Computed values

LaRhSn (P-62m), (10-10) surface, 12.8 Å film by r²SCAN+SOC => work function 2.66 eV
PtSeTe (P-3m1) by r²SCAN+D3(BJ) => lattice constant a 3.900 Å, lattice constant c 10.39 Å
HfPd9Zn2 (P4/mmm) by r²SCAN => lattice constant a 3.930 Å, lattice constant c 11.64 Å
Mg2MnI6, neutral Mg vacancy in a sheet, 36 atoms/cell by GGA-PBEsol => work function 5.55 eV
CeN (Fm-3m), P substituting for N, 12.5% P by GGA-PBEsol => lattice constant a 5.082 Å, mean distance from the doped site to its 6 nearest neighbours 2.656 Å, change in volume per atom 5.701 %
Co5Cu2 (Immm) by GGA-PBEsol => density of states within about 0.2 eV of the Fermi level 1.063 states/eV per atom, spin polarisation near the Fermi level -69.66 %, shear modulus (Hill average) 94.74 GPa, Young's modulus (Hill average) 248.0 GPa, largest spin moment on one atom 1.637 μB, Poisson's ratio (Hill average) 0.309
AuCrTe2 (R-3m) by GGA-PBEsol => longitudinal speed of sound in a polycrystal 3.002 km/s, transverse speed of sound in a polycrystal 1.375 km/s, elastic Debye temperature 154.1 K
Cu2CdSnSeTe3 (Cm) by HSEsol (remark: doubtful) => calculated widest gap near the Fermi level 0.574 eV
ScAuIn (P-62m), neutral Sc vacancy, 27-atom supercell, referenced to the pure elements by HSE (remark: doubtful: it includes the strain energy of another functional's geometry) => defect formation energy 2.53 eV
SrNiGa3 (I4mm), (100) surface, 4.3 Å film by r²SCAN+rVV10 => work function 3.43 eV
Ga2SeS, 2D sheet by MS-B86bl => electron affinity 3.57 eV
CaMg2PBi (P3m1) by RS-DDH (remark: doubtful: the step to a band edge, which was taken from another method's bands, may not hold here) => calculated widest gap near the Fermi level 1.088 eV, calculated gap between filled and empty levels 1.088 eV
Ge3Si2C (P3m1), neutral Si on the Ge site (next to 1 C), 54 atoms/cell by BEEF-vdW => density of states within about 0.4 eV of the Fermi level 0.097 states/eV per atom
UCuBi2 (P4/nmm), (100) surface, 9.0 Å film by GGA-PBEsol (remark: not the ground state) => surface energy 0.95 J/m2
ScZrSnC (P63mc), (11-20) surface, 6.7 Å film by HSE (remark: doubtful: it includes the strain energy of another functional's geometry) => surface energy 1.88 J/m2
ThNiSi (I41md) by GGA-PBEsol => calculated band gap 0.00 eV
FrNbF6 (11-20) surface (R-3), 12.2 Å thick by HSEsol => calculated band gap 7.38 eV
In3Al4N7 (Imm2) by DSH => calculated widest gap near the Fermi level 2.367 eV, calculated gap between filled and empty levels 2.367 eV
B1 AlN, Pd atom occupying an Al lattice site, 1/27 substitution by DFT-LDA (remark: doubtful: it includes the strain energy of another functional's geometry) => substitution energy 6.30 eV
Ga8Se3S5 (P1), neutral Ga vacancy (site 1 of 8), 32-atom cell by rVV10 (remark: doubtful: the moment doesn't fit the electron count, so bands are partly filled on this k-mesh) => net spin moment of the cell 0.872 μB, largest spin moment on one atom 0.079 μB
Pd2Si (111) surface (Fm-3m), 13.1 Å thick by r²SCAN => work function 4.46 eV; vs measured: Pd2Si (P-62m): work function = 5.1 eV (approximate mid-value of reported values)
Zr6Mn7 (R-3m) by r²SCAN => energy of formation 0.15 eV/atom
SrCu (11-20) surface (R-3m), 4.3 Å thick by optB88-vdW => work function 2.90 eV
K2CuNbSe4 (Fddd) by HSE => calculated smallest direct gap 2.698 eV
LiLuPdGe (F-43m), neutral Pd vacancy, 32 atoms/cell by r²SCAN => mean outward shift of the defect site's first shell of neighbours -0.113 Å, largest shift of a host atom 0.204 Å
Sc2InAl2N5 (Imm2) by HSE => lattice constant a 3.056 Å, lattice constant b 4.419 Å, lattice constant c 15.34 Å, density 5.269 g/cm³, mean distance to the nearest neighbour 2.111 Å, shortest distance between two atoms 2.015 Å
AlYO3 (C2/m) by SevenNet-0 (machine-learned potential) => energy of formation -3.23 eV/atom; vs measured: AlYO3 (perovskite, Pnma): formation enthalpy = -1813.4 kJ/mol (298 K)
Ta8Rh (100) surface (I4/mmm), 9.7 Å thick by r²SCAN => density of states within about 0.2 eV of the Fermi level 0.926 states/eV per atom
Li2CoGeS4 (Pc), neutral interstitial S, 32-atom supercell, referenced to the pure elements by r²SCAN+rVV10 => defect formation energy 1.52 eV
Sr2Bi2Cu2S4TeSe (Amm2) by r²SCAN-L (remark: doubtful: it includes the strain energy of another functional's geometry) => energy of formation -0.93 eV/atom
Rh3CoAl4 (P4/mmm), Ga atom occupying an Al lattice site (8-fold site), 1/16 substitution by r²SCAN => density of states within about 0.4 eV of the Fermi level 0.251 states/eV per atom, spin polarisation near the Fermi level 24.48 %, net spin moment of the cell 1.871 μB, largest spin moment on one atom 0.669 μB
Ti3VO8 (Immm), (010) surface, 9.7 Å film by r²SCAN => electron affinity 6.17 eV